| Formula | System | Functional | Remark | Result |
|---|---|---|---|---|
| amorphous GaZnO_x (Ga/Zn = 1/5) | O atom (of a hydroxyl; neighbours Zn at 2.05 Å (which has 4 O), Zn at 2.13 Å (4 O), Zn at 2.47 Å (5 O); H at 0.965 Å; 0.97 Å from the defect) at interstitial H (charge -1; as a hydroxyl; nearest metals Zn at 2.4 Å, Zn at 2.6 Å, Zn at 2.7 Å, Zn at 2.7 Å and Zn at 2.7 Å) | HSE06 on r2SCAN geometries | such values missed their lab check; a learned potential made the glass; metals trap two of the electrons, and in HSE06 such forms are almost never as stable as charge +1; includes a lasting rearrangement of the glass | ¹⁷O quadrupole coupling constant (C_Q) -6.98 MHz; quadrupolar asymmetry 0.45 |
| amorphous InGaO_x (In/Ga = 3/1) | O atom (bonded to 4 In; to 3 In and 1 Ga without the defect; 2.51 Å from the defect) at interstitial H (charge -1; as a hydroxyl; nearest metals In at 2.5 Å, In at 2.5 Å, In at 2.6 Å, In at 2.8 Å and In at 3.2 Å) | HSE06 on r2SCAN geometries | such values missed their lab check; a learned potential made the glass; metals trap two of the electrons, and in HSE06 such forms are almost never as stable as charge +1; includes a lasting rearrangement of the glass | ¹⁷O quadrupole coupling constant (C_Q) 1.88 MHz |
| amorphous Ga-Zn oxide (Ga:Zn = 5:1) | O atom (neighbours Ga at 1.81 Å (which has 5 O), Ga at 1.83 Å (5 O), Zn at 1.99 Å (4 O); 3.27 Å from the defect) at an O vacancy holding one H (charge -1; as H on metal; the missing O was bonded to 2 Ga and 2 Zn; nearest metals Zn at 1.6 Å, Ga at 1.8 Å, Ga at 2.1 Å, Zn at 2.2 Å and Ga at 3.2 Å) | LAK on r2SCAN geometries | such values missed their lab check; a learned potential made the glass; metals trap two of the electrons | ¹⁷O quadrupole coupling constant (C_Q) 4.36 MHz; quadrupolar asymmetry 0.56 |
| amorphous In-Ga-Zn-O (In:Ga:Zn = 1:4:1) | O atom (bonded to 3 Ga; 3.73 Å from the defect) at interstitial H (charge -1; as a hydroxyl; nearest metals Ga at 2.3 Å, Ga at 2.5 Å, Ga at 2.5 Å, Ga at 2.9 Å and In at 3.3 Å) | HSE06 on r2SCAN geometries | such values missed their lab check; a learned potential made the glass; metals trap two of the electrons, and in HSE06 such forms are almost never as stable as charge +1; includes a lasting rearrangement of the glass | ¹⁷O quadrupole coupling constant (C_Q) 5.57 MHz |
| amorphous InZnO_x (In/Zn = 1/5) | O atom (bonded to 3 In and 1 Zn at 1.96 to 2.44 Å), no defects, quench #5 | LAK on r2SCAN geometries | such values missed their lab check; a learned potential made the glass | ¹⁷O quadrupole coupling constant (C_Q) 2.50 MHz |
| amorphous Ga-Zn oxide (Ga:Zn = 1:1) | O atom (bonded to 2 Ga and 1 Zn at 1.82 to 2.06 Å), defect-free, quenched sample 4 | r2SCAN with semicore states | such values missed their lab check; a learned potential made the glass | ¹⁷O quadrupole coupling constant (C_Q) 6.01 MHz |
| amorphous GaZnO_x (Ga/Zn = 1/2) | O atom (bonded to 4 Zn; 3.86 Å from the defect) at interstitial H (charge -1; as a hydroxyl; nearest metals Ga at 2.4 Å, Ga at 2.6 Å, Zn at 2.6 Å, Zn at 2.8 Å and Zn at 3.0 Å) | r2SCAN meta-GGA | such values missed their lab check; a learned potential made the glass; metals trap two of the electrons, and in HSE06 such forms are almost never as stable as charge +1 | ¹⁷O quadrupole coupling constant (C_Q) 1.32 MHz; quadrupolar asymmetry 0.88 |
| amorphous In-Ga-Zn-O (In:Ga:Zn = 2:3:1) | O atom (bonded to 2 Ga and 1 Zn; 3.15 Å from the defect) at an O vacancy holding two H (charge 0; as two H on metals; the missing O was bonded to 2 In and 1 Ga; nearest metals Ga at 1.8 Å, In at 2.1 Å, In at 2.5 Å, Ga at 3.0 Å and Zn at 3.0 Å) | LAK on r2SCAN geometries | such values missed their lab check; a learned potential made the glass | ¹⁷O quadrupole coupling constant (C_Q) 5.44 MHz |
| amorphous InZnO_x (In/Zn = 1/3) | O atom (bonded to 4 Zn; 2.80 Å from the defect) at interstitial H (charge -1; as H on metal; nearest metals Zn at 1.7 Å, Zn at 1.8 Å, Zn at 2.4 Å, Zn at 3.0 Å and Zn at 3.3 Å) | HSE06 on r2SCAN geometries | such values missed their lab check; a learned potential made the glass; it may ionize in a larger cell; usually not the lowest form at this charge | ¹⁷O quadrupole coupling constant (C_Q) -2.90 MHz |
| amorphous In-Ga-Zn-O (In:Ga:Zn = 3:1:2) | O atom (bonded to 1 In, 1 Ga and 1 Zn; 3.32 Å from the defect) at interstitial H (charge -1; as a hydroxyl; nearest metals Ga at 2.3 Å, Zn at 2.5 Å, In at 2.6 Å, In at 2.8 Å and Zn at 2.8 Å) | r2SCAN meta-GGA | such values missed their lab check; a learned potential made the glass; it may ionize in a larger cell; metals trap two of the electrons, and in HSE06 such forms are almost never as stable as charge +1 | ¹⁷O quadrupole coupling constant (C_Q) 4.02 MHz; quadrupolar asymmetry 0.37 |
| amorphous InGaO_x (In/Ga = 1/2) | O atom (bonded to 1 In and 2 Ga; 2.69 Å from the defect) at interstitial H (charge -1; as H on metal; nearest metals In at 1.8 Å, Ga at 1.9 Å, Ga at 2.6 Å, In at 2.7 Å and Ga at 3.2 Å) | r2SCAN meta-GGA | such values missed their lab check; a learned potential made the glass; usually not the lowest form at this charge | ¹⁷O quadrupole coupling constant (C_Q) 5.28 MHz; quadrupolar asymmetry 0.39 |
| amorphous In-Ga oxide (In:Ga = 2:1) | O atom (neighbours Ga at 2.03 Å (which has 5 O), In at 2.08 Å (4 O), In at 2.14 Å (6 O); 2.39 Å from the defect) at an O vacancy (charge +2; the missing O was bonded to 4 In; nearest metals In at 2.2 Å, In at 2.4 Å, In at 2.6 Å, In at 2.7 Å and In at 3.5 Å) | r2SCAN meta-GGA | such values missed their lab check; a learned potential made the glass | ¹⁷O quadrupole coupling constant (C_Q) 3.94 MHz; quadrupolar asymmetry 0.41 |